Calculated properties

crystal  symmetry  system  expt.  theory  remark  result
r-BN  R3m  sheet, 1 layer  -  LDA  -  formation energy -1.54 eV per atom
CaAl2CGe  P3m1, #156  neutral Ge vacancy (V_Ge), 30-atom supercell  -  GGA-PBE  -  mean outward shift of the defect site's first shell of neighbours -0.112 Å; largest shift of a host atom 0.373 Å
CoFe(100) surface  Cmmm, #65  9.9 Å thick film  bulk CoFe (phase not stated): band gap = 0 eV (metallic, no gap)  r²SCAN  -  calculated band gap 0.00 eV
cubic spinel ZnGa2O4  -  neutral O vacancy (V_O), 28-atom supercell  -  GGA-PBEsol  -  mean outward shift of the defect site's first shell of neighbours -0.097 Å; largest shift of a host atom 0.328 Å
Ag2Mg2CO  R3m, #160  P at the C position (P_C), -0.8% biaxial strain in the (0001) plane (indexed on the ordered cell), 1 in 4  -  GGA-PBEsol  -  substitution energy -2.32 eV
CdI2-type FeBr2  -  two-dimensional crystal, 1-layer slab  -  LDA  -  work function 5.39 eV
TaWGe2Si2  -  (100) slab, ~8 Å thick, indexed on the ordered crystal's axes, outermost Ge replaced by Sn  -  GGA-PBE  -  density of states within about 0.2 eV of the Fermi level 0.578 states/eV per atom
Sc2TaNbO8  P1, #1  -  -  GGA-PBEsol  -  volume 10.7 Å³ per atom
ScIn2GaAl2N6  Cm  -  -  PET-OMat-S (machine-learned potential)  -  bulk modulus 148 GPa
RuTeSe(010) surface  Pmn2_1, #31  12.3 Å thick film  -  GGA-PBE  -  work function 4.62 eV
CoNiSi2(100) surface  Pmn2_1, #31  4.7 Å thick film  -  LDA  -  density of states within about 0.2 eV of the Fermi level 0.582 states/eV per atom
GeSi2  Cm, #8  neutral interstitial Ge (Ge_i), 36-atom supercell  -  GGA-PBEsol  -  largest shift of a host atom 0.147 Å
PbCaO2(100) surface  Pmma, #51  7.4 Å thick film  -  GGA-PBE  -  surface energy 0.34 J/m²
ScCuS2  P3m1, #156  neutral Sc vacancy (V_Sc), 36-atom supercell, elemental reference states  -  PW91  doubtful: it includes the strain energy of another functional's geometry  formation energy 6.16 eV
cubic diamond (C)  -  (110) facet, slab thickness 15.1 Å, H-passivated  -  HSE06@PBE  -  electron affinity 0.83 eV
KZn2Ga2(100) surface  P4/nmm, #129  6.7 Å thick film  -  SevenNet-l3i5 (machine-learned potential)  -  surface energy 0.35 J/m²